DFT results

* rhombohedral CuInSe2(11-20) slab [R3m], 6.1 Å thick film: DFT-PBEsol mean NN distance 2.413 Å, film thickness (nucleus to nucleus) 4.508 Å, min. internuclear distance 2.316 Å
* rhombohedral GeSi3(11-20) slab [R3m], 3.9 Å layer with hydrogen surface passivation: HSE06@PBE VBM depth below vacuum 5.49 eV
* trigonal Ge4SiC [P3m1], neutral vacancy on the carbon sublattice (V(C)), 24-atom simulation cell, with respect to the elemental phases: MACE-MPA-0 (machine-learned potential) energy of formation -0.94 eV
* cubic Li3In(110) slab [Fm-3m], 4.7 Å thick film: RPBE (remark: doubtful) N(E) within ~0.2 eV of EF 0.438 states/eV per atom
* rock-salt LuSe [Fm-3m], (110) surface, 8.0 Å film: DFT-PBE mean NN distance 2.777 Å, film thickness (nucleus to nucleus) 6.215 Å, min. internuclear distance 2.737 Å
* VTiTaC3 [I4mm]: PET-OMAD-S (machine-learned potential) elastic stiffness coefficient c44 136.0 GPa
* orthorhombic HfZrO4(010) slab [Pmmn], 3.6 Å thick film: HSE06@PBE electron affinity 1.87 eV
* monoclinic Ta3NbC4(010) slab [C2/m], 7.9 Å thick film: DFT-r2SCAN N(E) within ~0.2 eV of EF 0.441 states/eV per atom
* trigonal Ti3Mo3C4Si2 [P3m1], hafnium at the molybdenum position (Hf(Mo)) (site 2 of 3), 16.7% Hf-doped: MS2 N(E) within ~0.4 eV of EF 0.432 states/eV per atom
* B33 NiTi [Cmcm]: DFT-PBE a-axis length 2.923 Å, lattice parameter b 9.401 Å, cell length c 4.019 Å, mass density 6.410 g/cm³, mean NN distance 2.544 Å, min. internuclear distance 2.544 Å [measured: NiTi (phase not stated): density = 6450 kg/m³]
* trigonal NaCu4S2O2 [P3m1]: MACE-MPA-0 (machine-learned potential) highest Gamma-point phonon wavenumber of the calculated cell 616.9 cm-1
* BaNa2S2 [P-3m1], (11-20) surface, 6.8 Å film: DFT-PBE electron affinity 2.24 eV